{"compound": "a free-standing (001) film of 8 cation layers cut from polar orthorhombic (Pca21) Hf0.5Zr0.5O2", "system": "polar axis c, Hf and Zr in alternate planes, with 2 H2O taken up on each face and 1 × (H⁺ taken off on the positive face and H⁺ added on the negative face) per 26 Å² cell", "method": "r2SCAN+rVV10", "remark": "not checked against measurements", "mean bond distance from O to its 2 nearest-neighbor cations at the surface the polarization points toward [Å]": 2.02, "average q_Bader of O bound to 2 cations (P+ face) [e]": -1.30, "d_avg(OH–cation) for 2-fold coordination at the positive polar surface [Å]": 2.17, "mean Bader charge on OH bonded to 2 cations at the positive polar face [e]": -0.68}
{"compound": "freestanding HfO2 membrane with (001) faces and 2 cation layers, derived from the monoclinic P21/c polymorph", "system": "bare surfaces", "method": "r2SCAN+rVV10", "remark": "not checked against measurements; it may have no barrier to the lower form; only metastable", "⟨M–O⟩ bond length of 2-coordinated O at the lower-vacuum-level termination [Å]": 1.99, "average Bader charge of O bonded to 2 cations at the surface with the lower vacuum level [e]": -1.23, "⟨M–O⟩ bond length of 3-coordinated O at the lower-vacuum-level termination [Å]": 2.14, "average Bader charge of O bonded to 3 cations at the surface with the lower vacuum level [e]": -1.34, "⟨M–O⟩ bond length of 4-coordinated O at the lower-vacuum-level termination [Å]": 2.21, "average Bader charge of O bonded to 4 cations at the surface with the lower vacuum level [e]": -1.35}
{"compound": "a free-standing (110) film of 4 cation layers cut from non-polar orthorhombic (Pbcn) ZrO2", "system": "indexed on a 5.0 × 5.6 × 5.2 Å cell, bare", "method": "r2SCAN+rVV10", "remark": "not checked against measurements; the Pbcn crystal isn't quite a minimum; it may have no barrier to the lower form; only metastable", "average bond length d_avg of surface O coordinated to 2 metal atoms [Å]": 2.00, "mean net Bader charge of surface O coordinated to 2 metal atoms [e]": -1.25, "average bond length d_avg of surface O coordinated to 3 metal atoms [Å]": 2.13, "mean net Bader charge of surface O coordinated to 3 metal atoms [e]": -1.32, "average bond length d_avg of surface O coordinated to 4 metal atoms [Å]": 2.18, "mean net Bader charge of surface O coordinated to 4 metal atoms [e]": -1.37}